triclinic C<sub>10</sub>H<sub>9</sub>N<sub>3</sub>O<sub>2</sub>S<sub>2</sub> (No. 2) | r2SCAN+rVV10 | nearest neighbours (C–S): 1.67 Å
orthorhombic Ba<sub>8</sub>In<sub>2</sub>Sn (No. 71) | DFT-r2SCAN | states at Fermi level with spin-orbit coupling: 0.46 per eV per atom
tetragonal CaLa<sub>2</sub>InC (No. 123) | DFT-r2SCAN | resistivity times mean free path along worst axis: 17.2 ×10⁻¹⁶ Ω m²
hexagonal Nb<sub>2</sub>FeAl<sub>3</sub> (No. 194) | DFT-r2SCAN | mean Bader charge (Nb): 0.50 e | mean Bader charge (Fe): -2.36 e | mean Bader charge (Al): 0.45 e